Calculated properties

When Fe at the In position (Fe_In) in bixbyite In₂O₃ (on the In site with 6 O neighbours at a mean 2.19 Å, net spin 4 μB at charge +1 and 5 μB at charge 0) is calculated with hybrid DFT (HSE06) (remark: such barriers missed their lab check, and real ones can be far lower), the classical barrier to electron trapping by the defect in charge state +1, from configuration-coordinate curves is 0.11 eV and the nonradiative electron capture barrier in the Marcus approximation, charge state +1 before capture is 0.23 eV.

We ran DFT (r2SCAN) on wurtzite AlN with In on 16.7% of the cation sites, with the dopants filling adjacent basal planes in turn (stress-free, Al40In8N48 cell, uniform polarization reversal through the layered hexagonal structure) (remark: the same calculation in r2SCAN+rVV10 missed its lab check; real films switch at far lower fields) and found that its intrinsic coercive field from the maximum slope of the switching path, forward is 37.1 MV/cm and its homogeneous-switching coercive field from the path's steepest slope, backward is 37.1 MV/cm.

When InEt3 adsorbed on hydroxylated β-Ga2O3(010), with 5.8 terminal OH and 5.8 bridging OH per nm² (coverage 0.73 per nm², intact) is calculated with r²SCAN+rVV10, the distortion energy of the surface on adsorption is 0.16 eV, the energy cost of distorting the adsorbate from its free geometry to its adsorbed geometry is 0.11 eV, the interaction energy between the deformed adsorbate and the deformed surface is -1.60 eV and the change in nonlocal dispersion energy on adsorption is -0.59 eV.

When the etch step (*Ge)3GeF + H2O(g) → (*Ge)2GeF(OH) + *GeH (H2O breaking the Ge-Ge back bond) on Ge(111), with one H on each top Ge atom (1.25 nm² cell) is calculated with transition-state theory on rev-vdW-DF2//r²SCAN+rVV10 (remark: r2SCAN+rVV10 missed its lab check on barriers), the log base 10 of the number of barrier crossings per second per open site from the gas at 25 °C and 1 Torr is -23.7, the log base 10 of the number of barrier crossings per second per open site from the gas at 250 °C and 1 Torr is -12.6, the log base 10 of the number of barrier crossings per second per open site from the gas at 600 °C and 1 Torr is -6.5, the decadic logarithm of the barrier-crossing rate constant in s⁻¹ from the adsorbed state at 25 °C is -18.7 and the decadic logarithm of the barrier-crossing rate constant in s⁻¹ from the adsorbed state at 250 °C is -6.1.